Calculated properties

## Mn on the Ir site at the coincidence interface between IrAl(110) and Ta-terminated TaN(0001) in the WC structure, one solute atom per 1.14 nm², matched at 9:16 surface cells, rotated by 5.9°, TaN strained by -0.4% and -4.2%
r2SCAN results
remark: not checked against measurements; an idealized interface, with no sites tried inside the TaN; the host has moments that may be an artifact; the conductor would break within itself first
ΔE_FS of a substitutional solute, bulk IrAl site to IrAl fracture surface (negative if bound): -0.35 eV

## Ir-site Al at the coincidence interface of IrAl(110) on O-terminated α-quartz SiO2(0001), one antisite atom per 1.27 nm², matched at 10:6 surface cells, rotated by 0°, SiO2 strained by 1.4% and -0.6%
r2SCAN results
remark: not checked against measurements; an idealized interface, with no sites tried inside the SiO2; the partner has distorted; the host has moments that may be an artifact; the conductor would break within itself first; the fracture surfaces are metastable; the bare oxygen-rich face may have a lower form
free-surface segregation energy of an antisite atom from a substitutional site in bulk IrAl to the IrAl fracture surface (negative if bound): -4.45 eV